DFT results

## triclinic Co3 Fe1 Hf2 Ni3 (space group P1)
r2SCAN results
formation energy: -0.28 eV per atom

## tetragonal Ge1 La4 Mg3 (110) (space group P4/mmm), 11.1 Å thick film
HSE12s results
calculated band gap: 0.00 eV

## monoclinic S5 Sc6 Se1 (space group C2/m), phosphorus incorporated on the sulfur sublattice (P_S) (site 2 of 3), 1 out of 20
PBEsol results
substitution energy: 0.63 eV

## orthorhombic In1 Pt4 (space group Imma)
SOGGA results
density of states within about 0.2 eV of the Fermi level: 0.657 states/eV per atom

## Ag4Ge2S4TeSe (space group Cm)
WC results
remark: doubtful
hole mass (harmonic mean over directions): 0.191 m_e

## orthorhombic Cu1 Pt2 (001) (space group Pnma), 16.2 Å thick film
N12 results
density of states within about 0.2 eV of the Fermi level: 0.895 states/eV per atom

## TiTaNb2N4 (space group P4mm), (110) surface, 6.5 Å film
PBEsol results
density of states within about 0.2 eV of the Fermi level: 0.512 states/eV per atom

## triclinic Bi4 Mg1 O8 (space group P1), arsenic incorporated on the bismuth sublattice (As_Bi) (site 3 of 4), 1 out of 8
r2SCAN results
mean distance from the doped site to its 6 nearest neighbours: 2.211 Å
change in volume per atom: 3.066 %